Calculated properties

Formula & Symmetry & Theory & Result \\
\hline
triclinic C24H24MnN6O10 & P-1 & r2SCAN+rVV10 & mean Bader charge (N) -0.61 e; mean Bader charge (H) 0.21 e; mean Bader charge (Mn) 1.57 e; mean Bader charge (C) 0.24 e; mean Bader charge (O) -0.85 e \\
monoclinic GaPt3Ti2 & P2/m & DFT-r2SCAN & mean Bader charge (Ti) 1.42 e; mean Bader charge (Pt) -1.21 e; mean Bader charge (Ga) 0.79 e \\
monoclinic Mo4Y2Si3C3 & C2/c & DFT-r2SCAN & mean Bader charge (Y) 1.65 e; mean Bader charge (Mo) 0.88 e; mean Bader charge (Si) -0.72 e; mean Bader charge (C) -1.55 e \\
tetragonal Sn6InMg & P4/mmm & DFT-r2SCAN & mean Bader charge (Mg) 1.47 e; mean Bader charge (In) 0.16 e; mean Bader charge (Sn) -0.27 e \\
monoclinic RuMgCa4 & C2/c & DFT-r2SCAN & mean Bader charge (Ca) 1.10 e; mean Bader charge (Mg) -2.03 e; mean Bader charge (Ru) -2.39 e \\
δ′-Al3Li & Pm-3m & DFT-r2SCAN & mean Bader charge (Li) 0.85 e; mean Bader charge (Al) -0.28 e \\
hexagonal Am3AlNiS7 & P63 & DFT-r2SCAN & mean Bader charge (Ni) 0.80 e; mean Bader charge (Al) 2.35 e; mean Bader charge (Am) 1.79 e; mean Bader charge (S) -1.22 e \\
tetragonal Al8Mn4Sc & I4/mmm & DFT-r2SCAN & mean Bader charge (Sc) 1.52 e; mean Bader charge (Mn) -1.46 e; mean Bader charge (Al) 0.54 e \\
monoclinic C6H8N2 & P21/c & r2SCAN+rVV10 & mean Bader charge (C) 0.36 e; mean Bader charge (H) 0.05 e; mean Bader charge (N) -1.29 e \\
CeBr3 & P63/m & r2SCAN+U & mean Bader charge (Ce) 2.02 e; mean Bader charge (Br) -0.67 e \\
Y2ZrCo & Pnma & DFT-r2SCAN & mean Bader charge (Y) 1.22 e; mean Bader charge (Zr) 0.04 e; mean Bader charge (Co) -2.47 e \\
tetragonal SnRaF4 & P4/nmm & r2SCAN+rVV10 & mean Bader charge (Ra) 1.77 e; mean Bader charge (Sn) 1.56 e; mean Bader charge (F) -0.83 e \\